Calculated properties

Within MACE-MPA-0 (machine-learned potential), BiIrLiAsO₆ (space group R3, #146) is found to have a bulk modulus B of 78 GPa. WLiKO₄ (space group I4̄, #82) was studied in DFT-PBEsol, where its bulk modulus B equals 20 GPa.